Sb4SeTe5 (P2/m) by PET-OMat-S+D3(BJ) (machine-learned potential) → Hill-averaged shear modulus G_H 15.40 GPa, polycrystalline Young's modulus (Hill) 39.12 GPa, ν_VRH 0.270
orthorhombic Hf4ZrC2N3 (Imm2, no. 44) by PET-OMat-S (machine-learned potential) → Hill-averaged shear modulus G_H 161.6 GPa, polycrystalline Young's modulus (Hill) 396.2 GPa
cubic BaSrZrSnO6 (F-43m, no. 216) by rigid-ion Morse (force field) → Hill-averaged shear modulus G_H 95.70 GPa, polycrystalline Young's modulus (Hill) 240.8 GPa, ν_VRH 0.258, speed of sound (longitudinal, polycrystalline) 6.866 km/s, polycrystalline shear wave velocity 3.921 km/s, Θ_D (elastic) 536.2 K
monoclinic Sn4GeCSi10 (Pm, no. 6) by GFN1-xTB (tight binding) → Hill-averaged shear modulus G_H 30.36 GPa, polycrystalline Young's modulus (Hill) 79.38 GPa, Γ-point frequency of the computational cell's topmost phonon branch 741.6 cm-1, energy of mixing ΔE_mix (reference states: Sn2GeSi5 and Sn2CSi5, both in space group R3m) -35.62 meV atom⁻¹
cubic EuPb3Te4 (Pm-3m, no. 221) by SevenNet-0 (machine-learned potential) → Hill-averaged shear modulus G_H 19.47 GPa, polycrystalline Young's modulus (Hill) 49.67 GPa, C11 91.68 GPa, C12 9.40 GPa, C44 11.18 GPa, ν_VRH 0.275
cubic CsNaF3 (Pm-3m, no. 221) by PET-MAD-S 1.6 (machine-learned potential) → Hill-averaged shear modulus G_H 8.37 GPa, polycrystalline Young's modulus (Hill) 22.85 GPa, Γ-point frequency of the computational cell's topmost phonon branch 332.4 cm-1, ν_VRH 0.365, speed of sound (longitudinal, polycrystalline) 3.148 km/s, polycrystalline shear wave velocity 1.451 km/s
monoclinic MoRu2IrO8 (Pm, no. 6) by MACE-MPA-0 (machine-learned potential) → Hill-averaged shear modulus G_H 72.15 GPa, polycrystalline Young's modulus (Hill) 195.7 GPa, Γ-point frequency of the computational cell's topmost phonon branch 605.4 cm-1, energy of mixing ΔE_mix (reference states: Ru3IrO8 and Mo3IrO8, both in space group P2/m) 38.88 meV atom⁻¹, ν_VRH 0.356, speed of sound (longitudinal, polycrystalline) 6.532 km/s
cubic Li3NbS4 (P-43m, no. 215) by DFT-PBEsol → Hill-averaged shear modulus G_H 6.36 GPa, polycrystalline Young's modulus (Hill) 16.14 GPa, C11 31.59 GPa, C12 1.60 GPa, C44 3.28 GPa, ν_VRH 0.268
CoNiGeSi (P4mm) by PET-OMat-S (machine-learned potential) → Hill-averaged shear modulus G_H 43.74 GPa, polycrystalline Young's modulus (Hill) 120.5 GPa, C11 176.7 GPa, C12 173.1 GPa, C13 117.8 GPa, C33 325.4 GPa
monoclinic Sn2GeSi21 (Cm, no. 8) by PET-OMat-S (machine-learned potential) → Hill-averaged shear modulus G_H 53.11 GPa, polycrystalline Young's modulus (Hill) 130.1 GPa, Γ-point frequency of the computational cell's topmost phonon branch 483.3 cm-1, energy of mixing ΔE_mix (reference states: SnSi7 and GeSi7, both in space group Cm) -1.830 meV atom⁻¹
monoclinic Nb2As3P (Cm, no. 8) by DFT-PBEsol → Hill-averaged shear modulus G_H 98.54 GPa, polycrystalline Young's modulus (Hill) 240.5 GPa, ν_VRH 0.220, speed of sound (longitudinal, polycrystalline) 6.226 km/s, polycrystalline shear wave velocity 3.729 km/s, Θ_D (elastic) 475.4 K
triclinic Al7P3Sb2As2 (P1, no. 1) by PET-OMat-S (machine-learned potential) → Hill-averaged shear modulus G_H 38.47 GPa, polycrystalline Young's modulus (Hill) 96.71 GPa, Γ-point frequency of the computational cell's topmost phonon branch 405.8 cm-1, energy of mixing ΔE_mix (reference states: Al7P3As4 and Al7P3Sb4, both in space group C2) 9.746 meV atom⁻¹
orthorhombic Sn2SiGeO8 (Pmmm, no. 47) by DFT (r2SCAN) → Hill-averaged shear modulus G_H 117.7 GPa, polycrystalline Young's modulus (Hill) 303.5 GPa, ν_VRH 0.289, speed of sound (longitudinal, polycrystalline) 8.003 km/s, polycrystalline shear wave velocity 4.362 km/s, Θ_D (elastic) 663.1 K
cubic Hf4CN3 (Pm-3m, no. 221) by CHGNet 0.3.0 (machine-learned potential) → Hill-averaged shear modulus G_H 65.51 GPa, polycrystalline Young's modulus (Hill) 181.2 GPa, energy of mixing ΔE_mix (reference states: HfC and HfN, both in space group Fm-3m) -58.71 meV atom⁻¹, ν_VRH 0.383, speed of sound (longitudinal, polycrystalline) 5.071 km/s, polycrystalline shear wave velocity 2.209 km/s
cubic Li2AgCd (F-43m, no. 216) by SevenNet-0 (machine-learned potential) → Hill-averaged shear modulus G_H 7.69 GPa, polycrystalline Young's modulus (Hill) 21.63 GPa, C11 41.62 GPa, C12 36.62 GPa, C44 15.59 GPa, ν_VRH 0.406
rhombohedral cadmium tin phosphide (CdSnP2) (R3m, no. 160) by MACE-MPA-0 (machine-learned potential) → Hill-averaged shear modulus G_H 14.46 GPa, polycrystalline Young's modulus (Hill) 39.76 GPa, C11 79.85 GPa, C12 51.48 GPa, C13 32.02 GPa, C33 87.78 GPa
Al4GeO8 (C2/m) by MACE-MPA-0 (machine-learned potential) → Hill-averaged shear modulus G_H 95.33 GPa, polycrystalline Young's modulus (Hill) 240.8 GPa, ν_VRH 0.263, speed of sound (longitudinal, polycrystalline) 8.764 km/s, polycrystalline shear wave velocity 4.969 km/s, Θ_D (elastic) 758.3 K
orthorhombic NiIr3Ge2Si2 (Fmm2, no. 42) by SevenNet-0 (machine-learned potential) → Hill-averaged shear modulus G_H 34.65 GPa, polycrystalline Young's modulus (Hill) 97.86 GPa, Γ-point frequency of the computational cell's topmost phonon branch 286.5 cm-1, ν_VRH 0.412, speed of sound (longitudinal, polycrystalline) 4.367 km/s, polycrystalline shear wave velocity 1.688 km/s
orthorhombic Co2PAs (Pmn21, no. 31) by SevenNet-l3i5 (machine-learned potential) → Hill-averaged shear modulus G_H 56.95 GPa, polycrystalline Young's modulus (Hill) 152.6 GPa
monoclinic In3Se2S (Cm, no. 8) by PET-OMat-S+D3(BJ) (machine-learned potential) → Hill-averaged shear modulus G_H 15.96 GPa, polycrystalline Young's modulus (Hill) 40.24 GPa, ν_VRH 0.260
cubic strontium stannate (Pm-3m, no. 221) by PET-OMAD-S+D3(BJ) (machine-learned potential) → Hill-averaged shear modulus G_H 95.91 GPa, polycrystalline Young's modulus (Hill) 239.5 GPa, C11 319.8 GPa, C12 78.44 GPa, C44 82.20 GPa, ν_VRH 0.249
trigonal Sn2Ge2S7Se (P3m1, no. 156) by PET-OMAD-S+D3(BJ) (machine-learned potential) → Hill-averaged shear modulus G_H 26.43 GPa, polycrystalline Young's modulus (Hill) 66.69 GPa, C11 138.0 GPa, C12 45.87 GPa, C13 22.56 GPa, C33 41.93 GPa
orthorhombic Nb6BC3 (Amm2, no. 38) by PET-OMAD-S (machine-learned potential) → Hill-averaged shear modulus G_H 141.0 GPa, polycrystalline Young's modulus (Hill) 356.8 GPa, Γ-point frequency of the computational cell's topmost phonon branch 579.8 cm-1, energy of mixing ΔE_mix (reference states: Nb3B2 and Nb3C2, both in space group P4/mbm) 8.389 meV atom⁻¹, ν_VRH 0.265, speed of sound (longitudinal, polycrystalline) 7.228 km/s
hexagonal Ta3Nb2VN6 (P-6, no. 174) by PET-OMat-S (machine-learned potential) → Hill-averaged shear modulus G_H 153.8 GPa, polycrystalline Young's modulus (Hill) 391.1 GPa, C11 468.1 GPa, C12 215.0 GPa, C13 153.9 GPa, C33 592.3 GPa